Task: estimate the DFT (PBEsol) result for Co2 Cu1 Fe1 Ge8 La4 (#8) (P = 2.5 GPa).
Answer: electronic density of states near the Fermi level (within about 0.4 eV) 0.575 states/eV per atom

Task: estimate the DFT (PBEsol) result for Hg1 Sn1 Zr2 (#123).
Answer: atomic volume 21.0 A^3/atom